Calculated properties

[HSE06@PBE] TlTaO4 in Cmc21, +1.6% biaxial strain in the (001) plane: computed E_gap = 1.69 eV
[RPBE] γ-trisilicon tetranitride in Fd-3m, cubic: computed E_gap = 3.33 eV [measured: band gap = 5.05 eV (γ, spinel, direct)]
[GW (G0W0@PBE)] TiZr2HfO8 in C222, orthorhombic, -1% (001) biaxial strain: computed E_gap = 4.77 eV
[HSE06] Zn2SeS in P-4m2, tetragonal, -1% (001) biaxial strain: computed E_gap = 2.50 eV
[HSE06] Ge4SSe2Te in Pm, monoclinic, +1.5% strain applied along the [001] axis: computed E_gap = 1.00 eV
[RPBE] Al3NPAs in P3m1, trigonal, lattice parameters set to Ga3NPAs values: computed E_gap = 0.00 eV
[PBEsol] GaAlSc2Zn2O8 in Pm, monoclinic: computed E_gap = 2.74 eV
[B3LYP] GeSi2 in Cm, +1.6% uniaxial strain along [010] (remark: doubtful: the step to a band edge, which was taken from another method's bands, may not hold here): computed E_gap = 1.42 eV